{"formula": "Cu", "sg": "Fm-3m, no. 225", "case": "periodically ordered alloy containing 1 Hf_Cu per 16 Cu lattice sites, neutral Cu15Hf cell of symmetry Im-3m", "xc": "DFT (PBEsol)", "mean a-axis lattice parameter in terms of the host cell [angstrom]": 3.629}
{"formula": "gas-phase TS for protolytic formation of SiClI(CH3)2 from SiCl(CH3)3 and HI with release of CH4", "case": "singlet path", "xc": "ωB97X-D3(BJ)", "magnitude of the imaginary wavenumber [cm^-1]": 265, "d(Si–H) of the additional bond between the reactants [angstrom]": 1.84, "Mayer bond order for the additional inter-reactant Si-H bond": 0.18, "Hirshfeld charge of the first reactant fragment [e]": 0.32}
{"formula": "cubic MgO", "sg": "Fm-3m, no. 225", "case": "point defect Pd_Mg, charge -1, spin 1/2, about D4h symmetry, nucleus: Mg with 6 O at 2.09 to 2.13 Å, 2.95 Å from the atom with the most spin, mean of 4 alike", "xc": "HSE06 hybrid DFT", "remark": "the isotropic part lacks core polarization", "²⁵Mg principal hyperfine coupling constant of smallest magnitude [MHz]": 0.24, "principal value of A(²⁵Mg) with the second-largest magnitude [MHz]": 0.62, "²⁵Mg HFC principal component A_ii (largest in magnitude) [MHz]": 0.70}
{"formula": "clean α-Al2O3(0001) surface", "case": "F atom (bonded to Si) of intact adsorbed SiF2, coverage 0.73 per nm²", "xc": "r2SCAN ΔSCF on r2SCAN+rVV10 geometries", "remark": "not checked against measurements; partly dissociated, with a bond stretched by over 18%; at best metastable, as a reacted form is lower", "ΔBE(F 1s) vs. F bonded to Si in SiF2(g) [eV]": -2.35, "initial-state component of the F 1s binding energy shift with respect to F bound to Si in gaseous SiF2 [eV]": -1.00, "final-state relaxation contribution to the F 1s chemical shift from fluorine bonded to silicon in the free SiF2 molecule [eV]": -1.35}